Calculations on Be4FeGe (space group F-43m) with r2SCAN (remark: doubtful) yield a polycrystalline Poisson's ratio ν (Hill average) of 0.245.

Calculations on CaTiS3 (space group Pm-3m, cubic) with PBEsol yield a polycrystalline Poisson's ratio ν (Hill average) of 0.340, a v_L (polycrystal) of 6.415 km/s, an aggregate shear-wave velocity V_S of 3.161 km/s and a Θ_D (elastic) of 386.1 K.

Calculations on Mg6PbO8 (space group Fm-3m, cubic) with r2SCAN yield a polycrystalline Poisson's ratio ν (Hill average) of 0.221, a v_L (polycrystal) of 7.154 km/s, an aggregate shear-wave velocity V_S of 4.281 km/s and a Θ_D (elastic) of 642.0 K.

With HSE06, we obtain for Nb6NiAu (space group Pm-3, cubic) a polycrystalline Poisson's ratio ν (Hill average) of 0.313, a v_L (polycrystal) of 5.533 km/s, an aggregate shear-wave velocity V_S of 2.885 km/s and a Θ_D (elastic) of 374.6 K.

Calculations on double perovskite Ba2CdWO6 (space group Fm-3m, cubic) with vdW-DF3-opt2 yield a polycrystalline Poisson's ratio ν (Hill average) of 0.307, a v_L (polycrystal) of 5.261 km/s, an aggregate shear-wave velocity V_S of 2.777 km/s and a Θ_D (elastic) of 377.0 K.

Calculations on Cs2NaCrF6 (space group Fm-3m, cubic) with LDA+U yield a polycrystalline Poisson's ratio ν (Hill average) of 0.282, a v_L (polycrystal) of 4.354 km/s, an aggregate shear-wave velocity V_S of 2.399 km/s and a Θ_D (elastic) of 322.4 K.

With LDA, we obtain for RuPd3 (space group Pm-3m, cubic) a polycrystalline Poisson's ratio ν (Hill average) of 0.323, a v_L (polycrystal) of 5.620 km/s, an aggregate shear-wave velocity V_S of 2.875 km/s and a Θ_D (elastic) of 399.2 K.

With HSE06, we obtain for KYbBr3 (space group Pm-3m) a polycrystalline Poisson's ratio ν (Hill average) of 0.282, a v_L (polycrystal) of 3.025 km/s, an aggregate shear-wave velocity V_S of 1.668 km/s and a Θ_D (elastic) of 167.8 K.

Experimentally, BaTiO3 (P4mm) has a longitudinal speed of sound of 5.65 km/s (293 K, sample density 5.5 g/cm3) and a transverse speed of sound of 3160 m/s, or 3.16 km/s (298 K, poled ceramic, constant D). Experimentally, BaTiO3 (tetragonal, P4mm) has a Poisson's ratio of 0.332 (polycrystal, 293 K). Calculations on cubic BaTiO3 (space group Pm-3m, cubic) with WC yield a polycrystalline Poisson's ratio ν (Hill average) of 0.228, a v_L (polycrystal) of 7.317 km/s, an aggregate shear-wave velocity V_S of 4.343 km/s and a Θ_D (elastic) of 614.9 K.

With PBEsol, we obtain for BaSbO3 (space group Pm-3m) (at 2 GPa) a polycrystalline Poisson's ratio ν (Hill average) of 0.277, a v_L (polycrystal) of 6.029 km/s, an aggregate shear-wave velocity V_S of 3.347 km/s and a Θ_D (elastic) of 450.9 K.

Calculations on HgIn2O4 (space group Fd-3m, cubic) with r2SCAN yield a polycrystalline Poisson's ratio ν (Hill average) of 0.368, a v_L (polycrystal) of 4.900 km/s, an aggregate shear-wave velocity V_S of 2.236 km/s and a Θ_D (elastic) of 308.6 K.

With PBEsol, we obtain for Na9PTe3 (space group Pm-3m) a polycrystalline Poisson's ratio ν (Hill average) of 0.245, a v_L (polycrystal) of 3.780 km/s, an aggregate shear-wave velocity V_S of 2.198 km/s and a Θ_D (elastic) of 238.1 K.